Computed values

* Ca$_3$SiO (space group Imma), P replacing O, on 1 of 6 sublattice sites: DFT-PBEsol ΔE$_{sub}$ 6.08 eV
* BaSi$_2$ (barium disilicide) (space group P6/mmm), Rb replacing Ba, on 1 of 12 sublattice sites: DFT-PBEsol unit cell dimension a 4.081 Å, c-axis length 5.037 Å, avg. dopant–NN distance (12 neighbors) 3.487 Å, lattice volume change on a per-atom basis 0.414 %
* Li$_4$Sr$_3$Si$_2$N$_6$ (space group C2/m), neutral Li-site vacancy, vs. pure elements, 45 atoms/cell: DFT-HSE06 (remark: doubtful: it includes the strain energy of another functional's geometry) defect formation enthalpy ΔH$_f$ 2.71 eV
* CrNi$_2$ intermetallic (space group I4/mmm), (001)-oriented surface, thickness t = 5.3 Å: r²SCAN+rVV10 calculated bandgap energy 0.00 eV
* palladium cobalt germanide PdCo$_2$Ge$_2$ (space group P4/mbm), (100)-oriented surface, thickness t = 13.6 Å: DFT-PBEsol electron work function 4.85 eV
* Fe$_4$Ni$_5$ intermetallic (space group Immm), (010)-oriented surface, thickness t = 4.4 Å: DFT-r2SCAN N(E) within ~0.2 eV of E$_F$ 0.831 states/eV per atom, spin polarisation near the Fermi level -60.61 %, largest on-site spin moment 3.158 μ_B
* hafnium tin telluride HfSn$_3$Te$_4$ (space group I4mm): DFT-HSE06 calculated bandgap energy 0.00 eV
* MoCr4Ir (space group F-43m), neutral Mo-on-Ir antisite, 24-atom cell: HLE17 N(E) within ~0.4 eV of E$_F$ 1.235 states/eV per atom